First-principles data

MgFeF5 (P21/c) by r²SCAN+U -> one-dimensional r.m.s. amplitude of vibration of magnesium atoms at 0 K 0.054 Å, one-dimensional r.m.s. amplitude of vibration of iron atoms at 0 K 0.039 Å, one-dimensional r.m.s. amplitude of vibration of fluorine atoms at 0 K 0.065 Å
CaBi(BO3)2 (R-3) by r2SCAN meta-GGA -> one-dimensional r.m.s. amplitude of vibration of calcium atoms at 0 K 0.048 Å, one-dimensional r.m.s. amplitude of vibration of bismuth atoms at 0 K 0.030 Å, one-dimensional r.m.s. amplitude of vibration of boron atoms at 0 K 0.054 Å, one-dimensional r.m.s. amplitude of vibration of oxygen atoms at 0 K 0.062 Å
rutile-type PdF2 (P42/mnm) by r2SCAN meta-GGA -> one-dimensional r.m.s. amplitude of vibration of palladium atoms at 0 K 0.036 Å, one-dimensional r.m.s. amplitude of vibration of fluorine atoms at 0 K 0.066 Å
LiPrSn (P63mc) by r2SCAN meta-GGA -> one-dimensional r.m.s. amplitude of vibration of lithium atoms at 0 K 0.096 Å, one-dimensional r.m.s. amplitude of vibration of praseodymium atoms at 0 K 0.039 Å, one-dimensional r.m.s. amplitude of vibration of tin atoms at 0 K 0.040 Å